crystal, space group, case, functional, remark, result
ZnO, -, "copper-hydrogen pair (Cu_Zn–Hᵢ), charge 0, Cs symmetry, local vibrational mode: the 2nd highest of 4, a bend or wag of H across its bond to O", PBEsol at r2SCAN's lattice, -, harmonic frequency 806 1/cm
"InGaZnO₄ (amorphous, quench rate = 3 K/ps)", -, "O atom (neighbours Ga at 1.81 Å (which has 3 O), In at 2.15 Å (6 O), In at 2.23 Å (5 O); 2.15 Å from the defect) at an O vacancy (charge +1; the missing O was bonded to 2 In, 1 Ga and 1 Zn; nearest metals Ga at 1.5 Å, Zn at 2.0 Å, In at 2.1 Å, In at 2.6 Å and Zn at 3.3 Å)", r2SCAN meta-GGA, a learned potential made the glass; this form is never the stable one in HSE06, N_s↑ − N_s↓ in the atom's PAW sphere 0.007 electrons; p-projected spin density integrated over the atomic PAW sphere 0.110 electrons
"substrate-free ZrO₂ film 6 cation layers thick, cut parallel to the (101) plane of the tetragonal P42/nmc crystal", -, "indexed on a 3.6 × 3.6 × 5.2 Å cell, bare, doped with 1 La for Zr and 1 interstitial H per 45 Å² cell, dopants in the second cation layer", PBEsol on r2SCAN+rVV10 geometries, not checked against measurements, "dopant solution energy (H₂O and hexagonal La₂O₃ consumed, monoclinic ZrO₂ formed) -0.245 eV per La; Δ(E_vac,near − E_vac,far) on doping (faces near to and far from the dopants) 0.01 eV"
coincidence interface of Rh(111) with β-Si3N4(0001), -, "periodic interface cell with 25:3 surface cells, 30° between the lattices, Si₃N₄ strain 2% × 2%", r2SCAN meta-GGA, this method missed its lab check; an idealized interface, work of adhesion 2.50 J/m²
peroxide defect (q = +2) formed by hole self-trapping in amorphous In-Ga oxide with In:Ga = 1:5, -, "residing within a few Å of an O atom with states at the top of the valence band, original first shell: 1 Ga at 1.86 Å, 2 In at 2.03 and 2.13 Å", HISS, "a learned potential made the glass; not checked against measurements, and a related check on crystals missed; one site in one model", charge-state transition level (0/2+) under the CBM 2.44 eV; charge-state transition level (0/2+) referenced to the VBM 1.60 eV
α-cristobalite SiO₂(101) with 4.9 Q³ silanols/nm², -, "C atom (in C7H12HfNO; bonded to H, 2 C and Hf; one of 5 alike) of the adsorbed product of the step O-Hf(C5H5)(NMe2)2* + H2O → O-Hf(C5H5)(NMe2)(OH)* + HNMe2 (earlier: HfCp(NMe2)3 binds at O-H and loses NMe2 as HNMe2), at a coverage of 0.61/nm²", PBEsol ΔSCF on r2SCAN+rVV10 geometries, not checked against measurements; the product may have lower forms, "C 1s ΔBE relative to C bound to H, 2 C and Hf in gaseous CpHf[N(CH3)2]3 0.36 eV"
amorphous HfO2 with 6.7 OH per nm², -, "reaction Zr(NMe2)4 → ZrC8H24N4(H)* (in which the surface's O-H bond parts, with what it took from the surface in brackets; Zr(NMe2)4 = tetrakis(dimethylamido)zirconium), 1.19 nm² cell, gas at 10 Pa", transition-state theory on r2SCAN+rVV10, "this method missed its lab check on sticking probabilities; from a constrained structure, not a true saddle; one patch of a glass that a learned potential made; the product can fall back, so it assumes a further step that takes 1 s; with estimated vibrations", "common logarithm of the net per-site reaction rate in s⁻¹ at 150 °C, competition from other reactions ignored 4.2; common logarithm of the net per-site reaction rate in s⁻¹ at 250 °C, competition from other reactions ignored 4.1; common logarithm of the net per-site reaction rate in s⁻¹ at 350 °C, competition from other reactions ignored 2.2; common logarithm of the net per-site reaction rate in s⁻¹ at 450 °C, competition from other reactions ignored -0.9"
the Σ3 (11-1)/(-1-15)[1-10] asymmetric tilt grain boundary in rock-salt ZrN, -, -, RPBE, not checked against measurements; a lower structure may exist, GBE (grain boundary energy) 1.861 J/m²
Al(CH₃)F* dissociation into AlF* and CH₃* on the Al/Ir-terminated IrAl(110) surface, -, -, r2SCAN+rVV10//rev-vdW-DF2, the same calculation in rev-vdW-DF2 missed its lab check, activation energy (E_a) relative to the adsorbed reactant state 0.85 eV
InH(PH₃) + H⁺ + 2e⁻ channel in the electron ionization of gas-phase InH₂(PH₃), -, -, PBE0-D3(BJ)//ωB97X-D3(BJ), not checked against measurements, thermodynamic energy threshold E_thr at 0 K 15.19 eV
rutile TiO2 with 1 Mg for Ti and 2 F for O in 8 formula units, -, "lowest arrangement found, stress-free, space group C2/m, the ideal rutile cell's axes a ≤ b", PBEsol on r2SCAN+rVV10 geometries, this method missed its lab check, electronic contribution to the permittivity along a 5.92; ε_∞ along b 5.92; cc component of the high-frequency dielectric tensor ε_∞ 7.12
diamond-cubic Ge, Fd-3m, "interstitial Ti, net spin 2 μB at charge +2 and 3 μB at charge +1", HISS, this method missed its lab check, charge-state transition level (1+/2+) referenced to the VBM 0.33 eV; charge-state transition level (1+/2+) under the CBM 0.73 eV
Si, -, "rhodium at a substitutional site, overall spin moment 1 μB when the defect charge is 0, 0 μB when it is -1", HISS, "from an extrapolated curve; such barriers missed their lab check, and real ones can be far lower", "ΔE_b for electron capture, q = 0 (classical, from potential energy curves along the configuration coordinate) 0.03 eV"
"initially bare Mo(110), after adsorbing 1.2 S per nm²", -, 0.84 nm² cell, r2SCAN+rVV10, from a provisional projection, "initial mean ICOHP of intact Mo–Mo backbonds, surface Mo later bonded to 1 added S -2.27 eV; bond-averaged ICOHP for intact back bonds from surface Mo with 1 added S to neighboring Mo, after modification -2.09 eV"
"fluorinated monoclinic ZrO2(-111), with 18.0 F per nm²", -, "band of the antisymmetric Zr-F stretch of F bonded to three Zr (mixed with the Zr-F stretch of F bonded to two Zr; 3 modes per cell), 1.3 nm² cell", rev-vdW-DF2, -, mean bond length ⟨r⟩ of the stretching bonds 2.194 Å
gas-phase dissociation SiH2(tBu) → SiH2 + tBu, -, -, CCSD(T)//ωB97X-D3(BJ), not checked against measurements, bond dissociation energy at 0 K 2.37 eV
the gas-phase abstraction MoO2Cl2 + CH3 → MoO2Cl + CH3Cl, -, -, r2SCAN-D4//ωB97X-D3(BJ), the same calculation in ωB97M-V missed its lab check on transition metals' reaction enthalpies, ΔH_rxn at 298 K 93.5 kJ/mol
cassiterite (SnO₂), -, "gold at the tin position, defect charge of +1", r2SCAN meta-GGA, -, on-site IFC of Au (softest axis) 37.6 eV/Å²; on-site force constant of Au along the intermediate principal axis 40.9 eV/Å²; maximum principal value of the onsite force-constant tensor Φ_ii of the gold atom 52.1 eV/Å²
an interstitial N2 molecule in amorphous In-Zn oxide (In:Zn = 5:1), -, "at a site beside a void where it rests at charge 0 as an N2 molecule, with N bonded to no metal, and N bonded to In at 2.56 Å, Fermi level at the conduction band minimum, against N2 gas", HSE06 (relaxed in HSE06), a learned potential made the glass; not checked against measurements; without dispersion; one site in one model, formation energy in charge state 0 1.31 eV
the reaction Ti(CH3CH(CH3)O)4(NH)* → Ti(CH3CH(CH3)O)4* + NH* on N/Ti-terminated TiN(100), -, -, r2SCAN+rVV10//rev-vdW-DF2, "the same calculation in rev-vdW-DF2 missed its lab check; the barrier may be too low, as DFT didn't follow the whole path", activation energy (E_a) relative to the adsorbed reactant state 1.79 eV
polar orthorhombic (Pca21) ZrO2 with Zn on 3.12% of the cation sites and compensating vacancies on 1.56% of the O sites, -, "(001) film at -2% biaxial strain, one quasi-random Zr31ZnO63 cell", r2SCAN+rVV10, -, density 6.134 g/cm^3; effective phonon frequency of the polar modes 311 1/cm
amorphous Al₂O₃ surface bearing 7.2 OH groups per nm², -, "reaction C5H10F3OSi* + H* → C5H11F3OSi at a full inhibitor layer of (dimethylamino)dimethyl(3,3,3-trifluoropropyl)silane (bound by SiMe2(C2H4CF3)(NMe2) + H* → SiC5H10F3* + C2H7N; 1.8 per nm²), in-plane cell area 1.11 nm²", transition-state theory on r2SCAN+rVV10, this method missed its lab check on layers' densities and losses; one patch of a glass that a learned potential made; the slab has a lower form, "common logarithm of the net per-site reaction rate in s⁻¹ at 150 °C, competition from other reactions ignored -10.1; common logarithm of the net per-site reaction rate in s⁻¹ at 250 °C, competition from other reactions ignored -4.5; common logarithm of the net per-site reaction rate in s⁻¹ at 350 °C, competition from other reactions ignored -0.7; common logarithm of the net per-site reaction rate in s⁻¹ at 450 °C, competition from other reactions ignored 2.0"
formation of TiF₃* and CH₃CH(CH₂)CH₃* from Ti(CH₃CH(CH₂)CH₃)F₃* on the Al-terminated (110) facet of γ-phase TiAl, -, -, harmonic transition-state theory on r2SCAN+rVV10//rev-vdW-DF2, the same calculation in rev-vdW-DF2 missed its lab check on barriers; the slab's lower magnetic state isn't used, log10(k_f/s⁻¹) at 200 °C 2.2; log10(k_f/s⁻¹) at 300 °C 4.3; log10(k_f/s⁻¹) at 400 °C 5.7
elementary step CHCHCCHCHC* + * → CCHCHCCHC* + H* on Ru(10-11), -, -, RPBE//rev-vdW-DF2, not checked against measurements, reaction energy with each species adsorbed separately -0.49 eV
gas-phase SO⁺ production via e⁻ + SO(OH) → SO⁺ + OH + 2e⁻, -, -, CCSD(T)//ωB97X-D3(BJ), not checked against measurements, thermodynamic energy threshold E_thr at 0 K 13.09 eV
TaAs, I41md, "free-standing 0.8 nm diameter [100] nanowire, 10 atoms per repeat, as Ta5As5, 300 K, current along the wire", PBEsol + non-self-consistent spin-orbit coupling on rescaled r2SCAN geometries, not checked against measurements, ballistic conductance at E − E_F = -0.2 eV 2.38 G₀; ballistic conductance at E − E_F = -0.1 eV 2.00 G₀; ballistic conductance at E − E_F = +0.1 eV 2.55 G₀; ballistic conductance at E − E_F = +0.2 eV 3.87 G₀
Si₂N₂O glass, -, "reaction Si-N + H2O → Si-OH + H-N of one molecule with one Si-N bond, at the bond with the lowest TS energy found", r2SCAN on r2SCAN+rVV10 geometries, "barely checked against measurements; a learned potential made the glass; probably about 0.2 eV too low, to judge by coupled cluster on molecules", reaction barrier measured from the molecule's most stable state beside the bond 0.40 eV
"SrTiO₃ (perovskite, 4 f.u. cell, 1 La in place of Sr, 1 Al in place of Ti)", -, "lowest arrangement found, (111) film at -2% biaxial strain, space group P1, pseudocubic axes a ≤ b ≤ c", DFT-LDA, not checked against measurements; for one orientation of the dopants; omits the quantum motion that keeps real SrTiO3 non-polar; includes local shifts around the defects, mean Ti polar displacement along the a axis 0.005 Å; mean Ti polar displacement ⟨u_b⟩ 0.004 Å; mean polar displacement Δ_Ti along c 0.005 Å
TiO₂ glass, -, "reaction Ti-O + H2O → Ti-OH + H-O of one molecule with one Ti-O bond, in the reaction product formed at one typical 1.92 Å bond, where the attacked Ti had 6 O ligands and the departing O bound 3 Ti at 97° and 155° to that bond", r2SCAN+rVV10, a learned potential made the glass; other bonds change too; the attacked bond doesn't fully break, net Bader charge of the titanium atom under attack 2.34 e; Bader charge of the leaving oxygen -1.25 e; AIM charge on the oxygen atom from the reactant molecule -1.23 e; Bader charge on the transferred H atom 0.63 e
hydrogenated amorphous silicon nitride (SiN:H) with 20% H (modelled as Si44N62H26), -, "reaction Si-H + H2S → Si-SH + H2 of one molecule with one Si-H bond, at one 1.48 Å bond picked for a low product, with the attacked Si bonded to 1 H and 3 N, and the leaving H to 1 Si", r2SCAN+rVV10, this method missed its lab check on reaction energies; the glass is a bond-switching model, overall reaction energy from the separated molecule and glass to the reacted glass and gaseous by-product (negative if exothermic) -0.95 eV
β-Si₃N₄, -, "magnesium-vacancy pair (Mg_Si–V_N), N sublattice position coordinated by 3 Si atoms, mean separation 1.74 Å, total spin magnetization 1 μB (charge state -2), 0 μB (charge state -3)", HISS, the pair isn't bound at some charges; this method missed its lab check, charge-state transition level (3-/2-) referenced to the VBM 5.49 eV; charge-state transition level (3-/2-) under the CBM 1.13 eV
Si₂Cl₆* on Si-terminated Mo₃Si(110), -, -, detailed balance with unit sticking on rev-vdW-DF2, this method missed its lab check on binding energies, log10 of the thermal desorption rate constant k_des in s⁻¹ at 200 °C 10.9; log10 of the thermal desorption rate constant k_des in s⁻¹ at 300 °C 11.9; log10 of the thermal desorption rate constant k_des in s⁻¹ at 400 °C 12.6